Cu$_{2}$CdGe$_{5}$S$_{12}$ in No. 82, (107) face by DFT (r2SCAN) (remark: may be polar) → surface formation energy 0.56 J m⁻²
Mg3CdO4 in I4/mmm, (001) surface by DFT (r2SCAN) → surface formation energy 0.95 J m⁻²
BaCa7Mn15BeP16 in Cm, (010) surface by DFT (r2SCAN) → surface formation energy 0.90 J m⁻²
half-Heusler LiInSn in No. 216, (331) face by DFT (r2SCAN) → surface formation energy 0.56 J m⁻²
WOS in R3m, (11-20) surface by r2SCAN+D4 → surface formation energy 1.98 J m⁻²
kesterite Cu$_{2}$BeSnSe$_{4}$, (100) face by DFT (r2SCAN) → surface formation energy 0.65 J m⁻²
Li$_{2}$CaMg$_{2}$HfN$_{4}$ in No. 164, (01$\bar{1}$2) face by r2SCAN+rVV10 → surface formation energy 1.18 J m⁻²
Al5AsP4 in Cmc21, (100) surface by r2SCAN+rVV10 → surface formation energy 1.01 J m⁻²
UHf$_{23}$CO$_{23}$N$_{16}$ in No. 6, (021) face by DFT (r2SCAN) → surface formation energy 1.22 J m⁻²
titanium silver carbide (Ti$_{2}$AgC) in No. 164, (0001) face by DFT (r2SCAN) → surface formation energy 0.80 J m⁻²
TaNi in Cmcm, (010) surface, no spin by DFT (r2SCAN) → surface formation energy 2.36 J m⁻²
molybdenum rhenium boride (MoReB$_{2}$) in No. 109, (001) face by DFT (r2SCAN) → surface formation energy 2.44 J m⁻²
Ba2TiO3(TeO3) in R3, (10-14) surface by DFT (r2SCAN) → surface formation energy 0.51 J m⁻²
calcium copper gold germanide (Ca$_{3}$CuAu$_{6}$Ge$_{4}$) in No. 44, (021) face by DFT (r2SCAN) → surface formation energy 0.87 J m⁻²
Ba$_{2}$Sb$_{2}$O$_{7}$ in No. 74, (110) face by DFT (r2SCAN) → surface formation energy 0.86 J m⁻²
palladium chromium oxide (PdCr$_{2}$O$_{6}$) in No. 10, (100) face by DFT (r2SCAN) → surface formation energy 1.36 J m⁻²
Cs$_{5}$In(CN$_{2}$)$_{3}$ in No. 1, (11$\bar{1}$) face by DFT (r2SCAN) → surface formation energy 0.17 J m⁻²
calcium-intercalated graphite (CaC$_{6}$), (0001) face by r2SCAN+rVV10 → surface formation energy 0.57 J m⁻²
GeSi$_{3}$ in No. 164, (10$\bar{1}$0) face by DFT (r2SCAN) → surface formation energy 1.22 J m⁻²
La5Sn3Se in P63/mcm, (10-12) surface by DFT (LDA) → surface formation energy 1.01 J m⁻²
C14 HfAl$_{2}$ in No. 194, (11$\bar{2}$1) face by DFT (PBEsol) → surface formation energy 1.87 J m⁻²
Zn$_{8}$Se$_{7}$S in No. 216, (211) face by DFT (r2SCAN) → surface formation energy 0.72 J m⁻²
Sc-Ta-Ru-Sn compound Sc$_{3}$Ta$_{3}$Ru$_{8}$Sn$_{2}$ in No. 221, (110) face by r2SCAN+rVV10 → surface formation energy 2.56 J m⁻²
Be$_{3}$GePN$_{5}$ in No. 81, (311) face by DFT (r2SCAN) (remark: may be polar) → surface formation energy 2.83 J m⁻²
LiSb$_{3}$O$_{8}$ in No. 71, (100) face by DFT (r2SCAN) → surface formation energy 0.54 J m⁻²
B$_{23}$C$_{18}$N$_{23}$ in No. 8, (101) face by DFT (r2SCAN) → surface formation energy 0.59 J m⁻²
Hg10TiGe4Te20 in I-4, (001) surface by r2SCAN+rVV10 (remark: may be polar) → surface formation energy 0.45 J m⁻²
sodium gallate in No. 62, (101) face by r2SCAN+rVV10 → surface formation energy 0.81 J m⁻²
Gd$_{2}$ThSiO$_{4}$N$_{2}$ in No. 36, (110) face by DFT (r2SCAN) → surface formation energy 1.22 J m⁻²
Ir-Zn-Al compound Ir$_{2}$Zn$_{2}$Al in No. 139, (001) face by DFT (r2SCAN) → surface formation energy 1.03 J m⁻²
CdZn3O4 in Pmn21, (230) surface by DFT (r2SCAN) → surface formation energy 1.08 J m⁻²
Nb$_{3}$W$_{2}$Si$_{3}$C in No. 12, (10$\bar{1}$) face by r2SCAN+rVV10 → surface formation energy 2.45 J m⁻²